Calculations on cyclo[CH(Si)CHCHCHCH] adsorbed on Si-terminated CoSi2(111) with RPBE//rev-vdW-DF2 (remark: the same calculation in rev-vdW-DF2 missed its lab check) yield a formation energy (against SiH4(g), CH4(g) and H2(g)) of 6.17 eV. Calculations on the gas-phase dissociation BH3(NHMe2)⁺ → BH2(NHMe2)⁺ + H with ωB97M-V//ωB97X-D3(BJ) (remark: not checked against measurements) yield a dissociation energy at 0 K of 0.71 eV. Calculations on the silyl-transfer reaction GaF₃ + Si₂H₆ → Ga(SiH₃)F₂ + SiH₃F in the gas phase with PBE0-D3(BJ)//ωB97X-D3(BJ) (remark: not checked against measurements) yield an activation enthalpy at 298 K (from separated reactants, singlet path) of 26.1 kJ/mol. Calculations on CH3CHOH adsorbed on Ir(111) with RPBE//rev-vdW-DF2 (remark: the same calculation in rev-vdW-DF2 missed its lab check) yield a formation energy (against CH4(g), H2O(g) and H2(g)) of 2.34 eV. Calculations on the reaction ScCp2Cl* + AlH(CH3)2* → ScCp2* + AlH(CH3)2Cl* on Al/Sc-terminated Al3Sc(111) with r2SCAN+rVV10//rev-vdW-DF2 (remark: the same calculation in rev-vdW-DF2 missed its lab check; the path may rise further; only an estimate, as no saddle converged; further bonds break past the saddle) yield an activation barrier from the separately adsorbed reactants of 0.75 eV. With r²SCAN, we obtain for an O atom (bonded to 3 In and 1 Zn; 3.14 Å from the defect) at interstitial H (charge -1; as a hydroxyl; nearest metals In at 2.6 Å, Zn at 2.7 Å, In at 2.7 Å, In at 2.7 Å and Zn at 2.8 Å) in amorphous In-Zn oxide (In:Zn = 2:1) (remark: not checked against measurements; a learned potential made the glass; it may ionize in a larger cell; metals trap two of the electrons, and in HSE06 such forms are almost never as stable as charge +1; without the cell's charged background, about 0.2 eV higher per unit of positive charge; with the core hole its sign may differ) an initial-state O 1s binding-energy shift (relative to its element's mean in the defect-free film) of -0.20 eV and an initial-state O 1s binding-energy shift (relative to the same atom without the defect) of -0.03 eV. With r2SCAN+rVV10, we obtain for substitutional Al on the Hf site with a paired O vacancy at the 180° domain boundary on the (010) plane in polar Pca2₁ Hf₀.₅Zr₀.₅O₂ (tetragonal pattern preserved, polar layers aligned, layered cation ordering along c, charge state +1, defect at (0, 0, 0) and (-0.25, -0.25, -0.25) in the nonpolar parent cell, 3-fold coordinated O site, one defect per 53 Å² of wall area) (remark: not checked against measurements; the defect partly reverses its neighbours; the wall slides freely from some places; uncorrected for its images' field, which can attract the wall) a binding energy to the wall (positive if they attract) of 0.925 eV. With LAK on r2SCAN geometries, we obtain for an O atom (bonded to 3 In; 3.34 Å from the defect) at interstitial H (charge -1; as a hydroxyl; nearest metals In at 2.6 Å, Zn at 2.6 Å, In at 2.7 Å, In at 2.8 Å and Zn at 2.9 Å) in non-crystalline In–Ga–Zn oxide with [In]:[Ga]:[Zn] = 10:1:1 (remark: such values missed their lab check; a learned potential made the glass; it may ionize in a larger cell; metals trap two of the electrons, and in HSE06 such forms are almost never as stable as charge +1) a quadrupole coupling C_Q of ¹⁷O of 3.91 MHz. Calculations on a Zn atom (bonded to 5 O; to 3 O without the defect; 3.44 Å from the defect) at interstitial H (charge -1; as a hydroxyl; nearest metals Ga at 2.5 Å, In at 2.8 Å, Zn at 2.8 Å, Zn at 3.2 Å and Ga at 3.3 Å) in amorphous In-Ga-Zn oxide (In:Ga:Zn = 3:1:2) with r²SCAN (remark: not checked against measurements; a learned potential made the glass; it may ionize in a larger cell; metals trap two of the electrons, and in HSE06 such forms are almost never as stable as charge +1; without the cell's charged background, about 0.2 eV higher per unit of positive charge; with the core hole its sign may differ) yield an initial-state Zn 1s binding-energy shift (relative to its element's mean in the defect-free film) of 0.29 eV and an initial-state Zn 1s binding-energy shift (relative to the same atom without the defect) of -0.44 eV. With r2SCAN+rVV10, we obtain for oxygen-deficient tetragonal ZrO₂ (P42/nmc), 4.69% of O sites vacant with no charge compensation (unstrained Zr₃₂O₆₁ supercell) a mean Born effective charge of Zr of 5.31 e and a mean Born effective charge of O of -2.78 e. Calculations on an O atom (bonded to 2 In, 1 Ga and 1 Zn; 3.28 Å from the defect) at interstitial H (charge -1; as a hydroxyl; nearest metals Zn at 2.5 Å, Zn at 2.6 Å, In at 2.6 Å, In at 2.8 Å and Ga at 2.8 Å) in non-crystalline In–Ga–Zn oxide with [In]:[Ga]:[Zn] = 2:1:1 with HSE06 on r2SCAN geometries (remark: such values missed their lab check; a learned potential made the glass; metals trap two of the electrons, and in HSE06 such forms are almost never as stable as charge +1; includes a lasting rearrangement of the glass) yield a quadrupole coupling C_Q of ¹⁷O of -2.15 MHz. With a collision-limit estimate on PBE0-D3(BJ), we obtain for the gas-phase reaction NbF5(OH2) → NbF5 + H2O (remark: not checked against measurements) a log10 of an upper bound on the high-pressure rate constant in s⁻¹ (200 °C) of 8.7, a log10 of an upper bound on the high-pressure rate constant in s⁻¹ (300 °C) of 10.0 and a log10 of an upper bound on the high-pressure rate constant in s⁻¹ (400 °C) of 10.9. With r2SCAN-D4//ωB97X-D3(BJ), we obtain for the gas-phase dissociation Ni(CO)3(PMe3) → Ni(CO)3 + PMe3 (remark: not checked against measurements) a bond dissociation energy at 0 K of 1.65 eV. With LAK on r2SCAN geometries, we obtain for an O atom (bonded to 2 In and 2 Zn; 3.50 Å from the defect) at an O vacancy holding one H (charge +1; as H on metal; the missing O was bonded to 4 In; nearest metals In at 2.1 Å, In at 2.2 Å, In at 2.2 Å, In at 2.4 Å and Zn at 3.5 Å) in amorphous ternary oxide containing indium and zinc in a mole ratio of 1 to 1 (remark: such values missed their lab check; a learned potential made the glass) a quadrupole coupling C_Q of ¹⁷O of -4.02 MHz. With r²SCAN, we obtain for an O atom (bonded to 1 In and 2 Ga at 1.85 to 2.21 Å) in non-crystalline In–Ga–Zn oxide with [In]:[Ga]:[Zn] = 1:3:2 (sample 2, generated by quenching, no defect introduced) (remark: such values missed their lab check; a learned potential made the glass) a quadrupole coupling C_Q of ¹⁷O of 5.37 MHz and a field-gradient asymmetry η of 0.20. Calculations on the gas-phase dissociation Rh(MeCp)(CO)⁻ → Rh(MeCp)⁻ + CO with ωB97M-V//ωB97X-D3(BJ) (remark: not checked against measurements) yield a dissociation energy at 0 K of 2.65 eV. With PBE0-D3(BJ), we obtain for the gas-phase reaction YCp3 + HF → YCp2F + CpH a magnitude of the transition state's imaginary frequency of 573 cm-1, a F-H distance in the transition state (breaking bond) of 1.119 Å, a Y-C distance in the transition state (breaking bond) of 3.634 Å, a C-H distance in the transition state (forming bond) of 1.473 Å and a Y-F distance in the transition state (forming bond) of 2.234 Å. Calculations on a vacancy of O in monoclinic ZrO2 [P21/c] (charge -1, spin 1/2, on the O site with 4 Zr at a mean 2.21 Å, about C1 symmetry, nucleus: Zr with 7 O at 2.05 to 2.29 Å, 5.81 Å from the atom with the most spin) with HSE (remark: hardly checked against measurements for such a metal; the orbital term is left out, and may be large; the isotropic part lacks core polarization) yield an axial ⁹¹Zr hyperfine coupling b (A∥ = a + 2b) of 0.58 MHz. With LAK on r2SCAN geometries, we obtain for heavily doped Si (Fd-3m) with Sb substituting for 0.781% of the host atoms (3.9×10²⁰ cm⁻³) (periodically repeated neutral dopants, lattice constants fixed at the undoped r2SCAN values, no SOC) (remark: not checked against measurements) a band velocity relative to the undoped band's (corrected for the array's band folding, at the Fermi surface) of 1, a spectral weight kept by the unfolded band (at the Fermi surface) of 97 %, a share of the band on Sb (at the Fermi surface) of 3.5 % and a share of the band on the replaced atom before doping (at the Fermi surface) of 0.8 %. With r2SCAN+rVV10, we obtain for Sn-substituted Pca2₁ HfO₂, 6.25% of cation sites (ε_biax = -2%, (111) film, one Hf₃₀Sn₂O₆₄ SQS, monodomain, axes: 1 long, 3 along P (P = 0 in fluorite)) (remark: not checked against measurements) an elastic constant C44 of 102 GPa, an elastic constant C55 of 107 GPa and an elastic constant C66 of 151 GPa. Calculations on the reaction HfCp2Cl2 → C10H9Cl2Hf* + H* (by C-H scission; HfCp2Cl2 = dichlorobis(cyclopentadienyl)hafnium) at a full inhibitor layer of acetylacetone (enol) (bound by Hacac → C5H7O2* + ½ H2; 2.7 per nm²) on clean W(110) (surface cell area 1.48 nm²) with r2SCAN+rVV10 yield a Bader charge of the reacting C atom at the transition state of -0.30 e and a Bader charge of the reacting H atom at the transition state of -0.12 e. With ωB97M-V/SMD//B3LYP-D4 with 12 explicit outer waters, we obtain for the aqueous equilibrium [Ag(NH2OH)(H2O)2]⁺ + NH2OH ⇌ [Ag(NH2OH)2(H2O)2]⁺ (ligand, in any protonation state: hydroxylamine) (remark: this method missed its lab check; the method's mean absolute error on like measurements is 1.8 log units) a log10 of the binding constant at 25 °C of 1.8 and a standard Gibbs energy of reaction at 25 °C of -10.3 kJ/mol. With HSE, we obtain for the Mg interstitial (Mgᵢ) in silicon (total spin moment of 1 μB in the +1 charge state and 0 μB in the 0 charge state) (remark: depends on the cell's size; such values missed their lab check) a relaxation energy (charge +1, from the geometry of charge 0) of 0.00 eV, a Huang Rhys factor (charge +1, from the geometry of charge 0) of 0.10, an effective phonon energy (charge +1, along the +1/0 configuration coordinate) of 33 meV, a relaxation energy (charge 0, from the geometry of charge +1) of 0.00 eV, a Huang Rhys factor (charge 0, from the geometry of charge +1) of 0.10 and an effective phonon energy (charge 0, along the +1/0 configuration coordinate) of 32 meV. With transition-state theory on HSE06-D3(BJ)//r2SCAN+rVV10, we obtain for tetrakis(dimethylamido)hafnium adsorbed on a full inhibitor layer of acetic acid (bound by AcOH + NH2* → C2H3O2* + NH3; 4.3 per nm²) on amorphous Si₃N₄ with 4.3×10¹⁴ cm⁻² NH₂ and 4.3×10¹⁴ cm⁻² NH (surface cell area 1.16 nm²) (remark: not checked against measurements; one patch of a glass that a learned potential made; the slab has a lower form; with estimated vibrations) a Arrhenius activation energy of molecular desorption (250 °C) of 0.72 eV, a log10 of the rate constant of molecular desorption in s⁻¹ (150 °C) of 10.6 and a log10 of the rate constant of molecular desorption in s⁻¹ (250 °C) of 12.2. Calculations on AlN in the flat-layer P6_3/mmc-type hexagonal structure (planarity imposed), 8.33% of cation sites occupied by Gd (+2% biaxial strain relative to the wurtzite phase's (0001) plane, one Al₄₄Gd₄N₄₈ SQS cell) with HSE06 on r2SCAN+rVV10 geometries (remark: not checked against measurements; 4f levels left out) yield a highest filled level relative to the wurtzite film's (aligned at the anions) of 1.17 eV and a lowest empty level relative to the wurtzite film's (aligned at the anions) of 0.09 eV. With r²SCAN, we obtain for the 12 non-hydroxyl O atoms (those within 4 Å of the defect) at interstitial H (charge -1; as a hydroxyl; nearest metals Zn at 2.5 Å, In at 2.6 Å, Zn at 2.6 Å, In at 3.0 Å and Zn at 3.0 Å) in low-density a-InGaZnO₄ model with ρ = 4.75 g·cm⁻³ (remark: not checked against measurements; a learned potential made the glass; it may ionize in a larger cell; metals trap two of the electrons, and in HSE06 such forms are almost never as stable as charge +1; without the cell's charged background, about 0.2 eV higher per unit of positive charge) a mean initial-state O 1s binding-energy shift (relative to the same atoms without the defect) of 0.01 eV. With r2SCAN + a Boltzmann size-effect model, we obtain for NiCuSb₂ [No. 164] (J ⟂ [1̄21̄0] within the (101̄1) surface plane, single crystal, Fuchs-Sondheimer-type diffuse surfaces with p = 0) (remark: not checked against measurements; its bulk resistivity comes from a calculation that missed its lab check) a square-wire resistivity at 295 K (5 nm wide) of 44.2 μΩ cm, a square-wire resistivity at 295 K (10 nm wide) of 27.7 μΩ cm and a square-wire resistivity at 295 K (20 nm wide) of 19.3 μΩ cm. Calculations on the reaction CHCHCHO* → CHCHCH* + O* on Cu(111) with harmonic transition-state theory on RPBE//rev-vdW-DF2 yield a log10 of the forward rate constant in s⁻¹ (200 °C) of -6.5, a log10 of the forward rate constant in s⁻¹ (300 °C) of -3.2, a log10 of the forward rate constant in s⁻¹ (400 °C) of -0.9 and a log10 of the backward rate constant in s⁻¹ (300 °C, per site at unit coverages) of 5.9. With r2SCAN+rVV10//rev-vdW-DF2, we obtain for SiCl₃OH adspecies on the Si termination of tetragonal MoSi₂(112) (remark: the same calculation in rev-vdW-DF2 missed its lab check on binding energies) a harmonic free energy of adsorption at 10 Pa (200 °C) of 0.69 eV, a harmonic free energy of adsorption at 10 Pa (300 °C) of 0.95 eV and a harmonic free energy of adsorption at 10 Pa (400 °C) of 1.20 eV. With r²SCAN, we obtain for cleavage on the (001) plane of HfO2 [P21/c] (baddeleyite structure, axes a < b < c, β = 100°, cut between atomic planes 0.21 Å apart, with O outermost on both sides) a density of broken bonds of 34.0 per nm² and a longitudinal elastic stiffness along the plane's normal of 283 GPa. Calculations on an In atom (with a share of the trapped electrons; neighbours O at 2.09, 2.16, 2.24 and 2.26 Å; nearest metal In at 3.11 Å; 2.04 Å from the defect) at an O vacancy (charge 0; the missing O was bonded to 3 In; nearest metals In at 1.7 Å, In at 2.0 Å, In at 2.6 Å, In at 3.8 Å and In at 3.8 Å) in non-crystalline In₂O₃ with LAK ΔSCF on r2SCAN geometries (remark: not checked against measurements; a learned potential made the glass; it may ionize in a larger cell) yield a core-level In 3d binding-energy shift (relative to its element's mean in the defect-free film) of -0.35 eV. With scalar-relativistic ωB97M-V, we obtain for the isolated neutral Ga–Rb diatomic system (lowest-energy electronic solution found, vs. two non-interacting atoms) (remark: not checked against measurements) an interaction energy (0.25 Å apart) of 11600.3 eV, an interaction energy (0.3 Å apart) of 7485.1 eV, an interaction energy (0.35 Å apart) of 5001.8 eV, an interaction energy (0.4 Å apart) of 3499.3 eV, an interaction energy (0.45 Å apart) of 2498.8 eV and an interaction energy (0.5 Å apart) of 1826.2 eV.